Computed values

## ScGa3N4 (Cm, no. 8), C replacing N (C_N), Wyck. 2a, frac. coords. 0.31 0 0.3
r²SCAN with HSE06 band edges results
(0/+3) charge transition level above the VBM: 0.86 eV
(0/+3) charge transition level below the CBM: 2.53 eV
(-1/0) charge transition level above the VBM: 1.16 eV
(-1/0) charge transition level below the CBM: 2.22 eV